Calculated properties

r2SCAN run on TaNb12Au3 (Pmmm) finished: interband ε2 (0.5 eV) = 136, interband ε2 (0.75 eV) = 87, interband ε2 (1 eV) = 73, interband ε2 (1.25 eV) = 53, interband ε2 (1.5 eV) = 42, interband ε2 (2 eV) = 31
r2SCAN run on AlHf4C2O (P-6m2, No. 187) finished: interband ε2 (0.5 eV) = 25, interband ε2 (0.75 eV) = 22, interband ε2 (1 eV) = 30, interband ε2 (1.25 eV) = 26, interband ε2 (1.5 eV) = 20, interband ε2 (2 eV) = 22
r2SCAN run on Al3Au2Mg (Pmc2_1, No. 26) finished: interband ε2 (3 eV) = 14, interband ε2 (5 eV) = 3.8
r2SCAN run on Al3AuPtNiZr3 (P-6, No. 174) finished: interband ε2 (0.5 eV) = 51, interband ε2 (0.75 eV) = 42, interband ε2 (1 eV) = 43, interband ε2 (1.25 eV) = 39, interband ε2 (1.5 eV) = 30, interband ε2 (2 eV) = 24
r2SCAN run on PtTi2N (R-3m, No. 166) finished: interband ε2 (0.5 eV) = 63, interband ε2 (0.75 eV) = 70, interband ε2 (1 eV) = 47, interband ε2 (1.25 eV) = 27, interband ε2 (1.5 eV) = 25, interband ε2 (2 eV) = 15
r2SCAN run on YMg2Pd9 (R-3m) finished: interband ε2 (0.5 eV) = 99, interband ε2 (0.75 eV) = 74, interband ε2 (1 eV) = 43, interband ε2 (1.25 eV) = 32, interband ε2 (1.5 eV) = 25, interband ε2 (2 eV) = 17
r2SCAN run on Ga4Ti8C3N (P-3m1, No. 164) finished: interband ε2 (0.5 eV) = 37, interband ε2 (0.75 eV) = 33, interband ε2 (1 eV) = 24, interband ε2 (1.25 eV) = 22, interband ε2 (1.5 eV) = 20, interband ε2 (2 eV) = 22
r2SCAN+rVV10 run on Au2La3As4 (C2/m, No. 12) finished: interband ε2 (0.5 eV) = 23, interband ε2 (0.75 eV) = 15, interband ε2 (1 eV) = 12, interband ε2 (1.25 eV) = 9.1, interband ε2 (1.5 eV) = 12, interband ε2 (2 eV) = 16
r2SCAN run on beta-AuTi3 (Pm-3n, No. 223) finished: interband ε2 (3 eV) = 11, interband ε2 (5 eV) = 6.5
r2SCAN run on Y4CuGe8 (Pmm2) finished: interband ε2 (0.5 eV) = 54, interband ε2 (0.75 eV) = 34, interband ε2 (1 eV) = 28, interband ε2 (1.25 eV) = 28, interband ε2 (1.5 eV) = 24, interband ε2 (2 eV) = 18
r2SCAN run on ZnAg4Y (C2/m, No. 12) finished: interband ε2 (0.5 eV) = 91, interband ε2 (0.75 eV) = 56, interband ε2 (1 eV) = 35, interband ε2 (1.25 eV) = 26, interband ε2 (1.5 eV) = 21, interband ε2 (2 eV) = 17
r2SCAN run on Au4Ag3Ca2 (Fmmm, No. 69) finished: interband ε2 (3 eV) = 4.9, interband ε2 (5 eV) = 4.4